Formula & Case & Theory & Remark & Solute segregation energy, referenced to a substitutional site in bulk Ag (negative values favour segregation) [eV] \\
\hline
Ga at the fcc Ag Σ5 (210)[001] symmetric tilt GB & replacing Ag at the most open boundary site, coverage of one solute atom per 0.75 nm² & DFT-r2SCAN & this method missed its lab check & -0.03 \\